Computed values

amorphous InGaZnO4, Ga atom (bonded to 4 O; 3.81 Å from the defect) at an O vacancy holding two H (charge +2; as one H on metal and a hydroxyl; the missing O was bonded to 3 In and 1 Zn; nearest metals In at 2.0 Å, In at 2.3 Å, In at 2.4 Å, Zn at 2.4 Å and Zn at 3.0 Å) by HSE06 on r2SCAN geometries (remark: such values missed their lab check; a learned potential made the glass) => C_Q(⁷¹Ga) -14.2 MHz